DFT results

Compound	Space group	Case	Functional	N(E) within ~0.2 eV of E_F [states/eV per atom]
(010) Sc3Hf2NbN6 surface	C2/m	14.1 Å thick	r2SCAN+D3(BJ)	0.425